We ran DFT (r2SCAN) on a Ru-on-W substitution (Ru_W) in hexagonal tungsten carbide (P-6m2) (remark: not checked against measurements) and found that its solution energy of Ru relative to bulk Ru and bulk W is 1.16 eV. We ran RPBE on rescaled r2SCAN geometries on O trapped at a vacancy of Ti in TiB2 (P6/mmm) (O next to 2 B, including the vacancy's formation, O taken from O2 gas, removed Ti referred to the pure element) (remark: not checked against measurements) and found that its solution energy without ZPE correction is 5.69 eV and its solution energy with zero-point vibrational energy (ZPVE) evaluated at the r2SCAN level is 5.75 eV. We ran PBEsol on rescaled r2SCAN geometries on one hydrogen atom captured by a single vacancy in hexagonal hafnium (P6_3/mmc) (H coordination: 3 Hf, incl. E_f(vacancy), H source: H2 gas) (remark: not checked against measurements) and found that its solution energy without ZPE correction is 1.52 eV and its solution energy with zero-point vibrational energy (ZPVE) evaluated at the r2SCAN level is 1.59 eV. When one H2 molecule in Si28B6P4O75 glass (a borophosphosilicate with Si, B and P in the atomic proportions 14:3:2) (guest in the most stable position of one cell, its centre 2.86 Å from the nearest atom of the empty glass, nearest guest–host pair H–B at 2.84 Å) is calculated with r2SCAN on r2SCAN+rVV10 geometries (remark: not checked against measurements; the glass is a bond-switching model), the energy of solution from the gas phase (negative if energetically favourable) is -0.05 eV. We ran PBEsol on r2SCAN geometries on W interstitial in a-Ti38B25N37 (starting positions at the largest voids, after relaxation, mean over sites) (remark: not checked against measurements; a learned potential made the glass; the glass settled further at some sites) and found that its solution energy referenced to bulk W is 0.30 eV. When the Ni interstitial (Ni_i) in cubic cobalt disilicide (Fm-3m) is calculated with optB86b-vdW on r2SCAN geometries (remark: not checked against measurements; it pushes an atom of Co off its site), the solution energy of Ni relative to bulk Ni is -0.68 eV. We ran DFT (r2SCAN) on a Pt-on-Si substitution (Pt_Si) in hexagonal tantalum disilicide (P6_222) (element-rich limits at μi = μi(pure element) or where a vacancy formation energy reaches zero, other compounds neglected) (remark: not checked against measurements) and found that its E_sol(Pt), Ta-rich, μ_Pt = E_bulk(Pt) is -0.23 eV and its E_sol(Pt), Si-rich, μ_Pt = E_bulk(Pt) is 0.46 eV. When one chlorine atom captured by a single vacancy in cubic nickel (Fm-3m) (FM, Cl coordinated by 12 Ni, including the vacancy formation energy, relative to Cl2 gas) is calculated with RPBE (remark: not checked against measurements), the solution energy without ZPE correction is 2.53 eV and the ZPE-corrected solution energy is 2.53 eV. When one Kr atom in OSG network (SiCOH) of composition Si32C16O48H32 whose bridging units are 25% CH2 (guest in the most stable position of one cell, its centre 3.05 Å from the nearest atom of the empty glass, nearest guest–host pair Kr–H at 3.11 Å) is calculated with PBE0-D3(BJ) on r2SCAN+rVV10 geometries (remark: not checked against measurements; the glass is a bond-switching model), the energy of solution from the gas phase (negative if energetically favourable) is -0.32 eV. When chlorine trapped by the nickel vacancy in cubic trinickel aluminide (Pm-3m) (relative to the vacancy-free host, Cl adjacent to 4 Ni and 4 Al, HCl as Cl source and H2 as by-product, pure Ni as reservoir for the removed Ni) is calculated with r2SCAN+rVV10 on rescaled r2SCAN geometries (remark: not checked against measurements; run without spin, though r2SCAN would give the crystal moments), the solution energy without ZPE correction is 3.08 eV and the solution energy with zero-point vibrational energy (ZPVE) evaluated at the r2SCAN level is 3.08 eV. We ran optB86b-vdW on r2SCAN geometries on a Si-on-Ta substitution (Si_Ta) in cubic tantalum carbide (Fm-3m) (remark: not checked against measurements) and found that its solution energy of Si relative to bulk Si and bulk Ta is 3.38 eV. When one Ar atom in vitreous GeS2 (guest in the most stable position of one cell, its centre 3.25 Å from the nearest atom of the empty glass, nearest guest–host pair Ar–Ge at 3.40 Å) is calculated with rev-vdW-DF2 on r2SCAN+rVV10 geometries (remark: not checked against measurements; a learned potential made the glass), the energy of solution from the gas phase (negative if energetically favourable) is -0.15 eV. When a single Ca impurity atom in glassy SiOₓ with x = 1.5 (in the 0 charge state, mean over the most stable site of each cell) is calculated with PBEsol on r2SCAN geometries (remark: not checked against measurements; the glass is a bond-switching model; charge or spin leaves the guest in some cells; the glass settled further in some cells), the solution energy referenced to bulk Ca is -0.35 eV and the solution energy relative to a free Ca atom is -2.46 eV. We ran RPBE on rescaled r2SCAN geometries on the C interstitial (C_i) in cubic platinum (Fm-3m) (minimum-energy position, CN = 4 (C–Pt), via dissociation of CH4 into dissolved C and free H2) (remark: the same calculation in r2SCAN missed its lab check on heats of solution; run without spin, though r2SCAN would give the crystal moments) and found that its solution energy without ZPE correction is 2.95 eV and its solution energy with zero-point vibrational energy (ZPVE) evaluated at the r2SCAN level is 2.43 eV. When Ru interstitial in a-TiO2 (charge state q = +4, electron chemical potential at midgap, average over the cells' most stable sites) is calculated with DFT (r2SCAN) (remark: not checked against measurements; a learned potential made the glass), the solution energy referenced to bulk Ru is -0.64 eV and the solution energy relative to a free Ru atom is -6.91 eV. We ran r2SCAN+rVV10 on rescaled r2SCAN geometries on B trapped at a vacancy in Ru (P63/mmc) (B next to 8 Ru, including the vacancy's formation, B taken from α-rhombohedral B) (remark: not checked against measurements) and found that its solution energy without ZPE correction is 2.05 eV. When an extra Zn atom in phosphosilicate glass with one P to eight Si (charge +2, Fermi level at mid-gap, mean over cells' lowest sites) is calculated with DFT (r2SCAN) (remark: not checked against measurements; the glass is a bond-switching model), the solution energy referenced to bulk Zn is 2.16 eV and the solution energy relative to a free Zn atom is 0.69 eV. We ran r2SCAN on r2SCAN+rVV10 geometries on one HF molecule in hydrogenated amorphous silicon, with 10% H (modelled as H12Si108) (at one cell's lowest site, centred 2.43 Å from the nearest atom of the undisturbed glass, closest contact H to H 1.60 Å) (remark: not checked against measurements; a learned potential made the glass; for the intact gas, which may also react with the glass) and found that its energy of solution from the gas phase (negative if energetically favourable) is -0.27 eV. We ran r2SCAN+rVV10 on one triplet O2 molecule in organosilicate glass (SiCOH) with two methyl groups to three Si (modelled as Si27C18O45H54) (at one cell's lowest site, centred 2.67 Å from the nearest atom of the undisturbed glass, closest contact O to H 2.61 Å) (remark: not checked against measurements; the glass is a bond-switching model; the search can miss sites where the gas takes an electron or reacts) and found that its energy of solution from the gas phase (negative if energetically favourable) is -0.28 eV and its ZPE correction to the solution energy is 0.02 eV. When C trapped at a vacancy in Rh (Fm-3m) (C next to 5 Rh, including the vacancy's formation, C taken from CH4 with release of H2) is calculated with RPBE on rescaled r2SCAN geometries (remark: not checked against measurements), the solution energy without ZPE correction is 3.51 eV and the solution energy with zero-point vibrational energy (ZPVE) evaluated at the r2SCAN level is 2.97 eV. When oxygen trapped by the aluminum vacancy in hexagonal Ti2AlC (P6_3/mmc) (O coordination: 3 Ti, incl. E_f(V_Al) vs. elemental Al, O source: O2 gas) is calculated with DFT (r2SCAN) (remark: not checked against measurements), the solution energy without ZPE correction is -1.53 eV and the ZPE-corrected solution energy is -1.50 eV. We ran r2SCAN+rVV10 on rescaled r2SCAN geometries on S trapped at a vacancy of Ir in IrAl (Pm-3m) (S next to 8 Al and 1 Ir, including the vacancy's formation, S taken from H2S with release of H2, removed Ir referred to the pure element) (remark: not checked against measurements; the real crystal is probably full of vacancies, unlike this ideal one) and found that its solution energy without ZPE correction is 3.92 eV and its solution energy with zero-point vibrational energy (ZPVE) evaluated at the r2SCAN level is 3.82 eV. We ran RPBE on r2SCAN geometries on Al interstitial in a-Ti42C17N41 (starting positions at the largest voids, after relaxation, mean over sites) (remark: not checked against measurements; a learned potential made the glass) and found that its solution energy referenced to bulk Al is -0.57 eV. When the Ag interstitial (Ag_i) in hexagonal pentatitanium trisilicide (P6_3/mcm) is calculated with optB86b-vdW on r2SCAN geometries (remark: not checked against measurements; it pushes an atom of Si off its site), the solution energy of Ag relative to bulk Ag is 2.22 eV.